Crystal, Case, Theory, Remark, "ΔEa,app (covered − clean), with gas-phase reference states [eV]"
reaction Ir(EtCp)(chd)* → Ir(EtCp)* + chd* on Ir(211) precovered with 5.5 H per nm², "1.82 nm² cell, chd: 1,3-cyclohexadiene", rev-vdW-DF2, this method missed its lab check on clean surfaces' barriers; DFT didn't follow the whole path; the saddle is mainly another motion than the bond's breaking; the clean surface's value is doubtful, 2.12
elementary step BH3* → BH2* + H* on Mo(110) precovered with 2.3 cyclopentadienyl groups per nm², 1.75 nm² cell, RPBE//rev-vdW-DF2, "the barrier may be too high, as the path starts above the reactants' lowest state; the clean surface's cell may differ in width", 0.22
*RhCl3 → *RhCl2 + *Cl on Rh(111) predosed with hydrogen to 11.9 atoms nm⁻², 1.01 nm² cell, RPBE//rev-vdW-DF2, the clean surface's value is doubtful, 1.07
reaction Si2Cl6* → 2 SiCl3* on Si-terminated C54-TiSi2(111) precovered with 3.3 (Cp) per nm², 1.82 nm² cell, r2SCAN+rVV10//rev-vdW-DF2, "the same calculation in rev-vdW-DF2 missed its lab check on clean surfaces' barriers; only an estimate, as no saddle converged; the clean surface's cell may differ in width; the clean surface's value is doubtful; it binds differently on the clean surface", 1.34
reaction Al(hfac)* → Al* + hfac* on Al-terminated θ-CuAl2(001) precovered with 8.2 F per nm², "1.83 nm² cell, hfac: hexafluoroacetylacetonate", r2SCAN+rVV10//rev-vdW-DF2, "the same calculation in rev-vdW-DF2 missed its lab check on clean surfaces' barriers; the barrier may be too high, as the path starts above the reactants' lowest state; the surface itself rearranges; the layer rearranges into a higher form than its reference, and a lower one may exist; may include a further rebuilding of the surface; the clean surface's cell may differ in width; it binds differently on the clean surface", 1.23
N2O(ads) → N2(ads) + O(ads) on MeCp-covered Ru(0001) (1.9 MeCp/nm²), 1.59 nm² cell, optB88-vdW//rev-vdW-DF2, the same calculation in rev-vdW-DF2 missed its lab check on clean surfaces' barriers; the clean surface's value is doubtful; the clean surface's cell may differ in width, -0.11
the reaction SiH3N(CH3)2* → N(CH3)2* + SiH3* on Si-terminated CoSi2(111) precovered with 3.4 (EtCp) per nm², 1.49 nm² cell, optB88-vdW//rev-vdW-DF2, the same calculation in rev-vdW-DF2 missed its lab check on clean surfaces' barriers; the layer has a lower arrangement that the search missed; it binds differently on the clean surface; the clean surface's cell may differ in width; the clean surface's value is doubtful, 1.12
reaction H2* + Cl* → HCl* + H* on Si-terminated IrSi(011) (axes b < a < c) precovered with 8.9 Cl per nm², 1.57 nm² cell, RPBE//rev-vdW-DF2, it binds differently on the clean surface, 1.43